Compound	Symmetry	Method	Gap slope with pressure [meV/GPa]	Calculated gap slope with log volume [eV]	Calculated least direct gap slope with log volume [eV]	Hydrostatic bulk modulus [GPa]
trigonal InSiO3	P-31m	DFT (r2SCAN)	81.1	-10.5	-10.5	130
SrSiF6	R-3m	DFT (r2SCAN)	96.5	-6.82	-6.82	70.6